Ba2RuFeO6 (Fm-3m), Ir at the Fe position, sublattice concentration 1/4 by v2-sregTM (remark: not the ground state) -> density of states within about 0.4 eV of the Fermi energy 0.320 states/eV per atom, spin polarization near the Fermi level 36.44 %, net μ_spin per cell 25.07 μB, maximum local spin moment 3.789 μB
ordered ScCoGe0.5Si0.5 (P4mm) by HSE06 -> density of states within about 0.4 eV of the Fermi energy 0.294 states/eV per atom
FeNi2O4 (Fd-3m) by PBEsol (remark: doubtful: two programs disagree under PBEsol) -> density of states within about 0.4 eV of the Fermi energy 0.486 states/eV per atom
Cu2PSe4 (I-42m), I at the Se position, sublattice concentration 1/20 by r²SCAN -> density of states within about 0.4 eV of the Fermi energy 0.634 states/eV per atom
TaIr2 (P-1) by r²SCAN -> density of states within about 0.4 eV of the Fermi energy 0.560 states/eV per atom
TaNb2Ge6 (C222) by r²SCAN -> density of states within about 0.4 eV of the Fermi energy 0.319 states/eV per atom, Voigt–Reuss–Hill shear modulus 117.3 GPa, VRH Young's modulus 282.2 GPa, ν (Hill average) 0.203, polycrystalline longitudinal sound velocity 5.851 km/s, S-wave velocity of the polycrystalline material 3.574 km/s
V3S4 (P63/m), Te at the S position (4-fold site), sublattice concentration 1/16 by HSE12 -> density of states within about 0.4 eV of the Fermi energy 0.170 states/eV per atom
ordered MgRh2Sn0.5Ge0.5 (P4/mmm), neutral Mg on the Sn site, supercell of 32 atoms by r²SCAN -> density of states within about 0.4 eV of the Fermi energy 0.270 states/eV per atom
Mo3VS3Te5 (P1), Bi at the Mo position (site 1 of 3), sublattice concentration 1/6 by mBEEF -> density of states within about 0.4 eV of the Fermi energy 0.471 states/eV per atom
Zr2IrP (P-1), Nb substituting for Zr (next to 3 Ir and 4 P), 1 in 16 by r²SCAN -> density of states within about 0.4 eV of the Fermi energy 0.611 states/eV per atom
Hf3Ta2S2Se8 (Cm) by rev-vdW-DF2 -> density of states within about 0.4 eV of the Fermi energy 0.304 states/eV per atom
V5Co (Cmmm) by PBEsol -> density of states within about 0.4 eV of the Fermi energy 1.109 states/eV per atom